Zr2Ta2C3Si [Imm2] was studied in PBEsol, where its density of states within about 0.2 eV of the Fermi level equals 0.273 states/eV per atom, its shear modulus (Hill average) equals 138.9 GPa, its Young's modulus (Hill average) equals 345.9 GPa, its Poisson's ratio (Hill average) equals 0.245, its longitudinal speed of sound in a polycrystal equals 6.554 km/s and its transverse speed of sound in a polycrystal equals 3.807 km/s.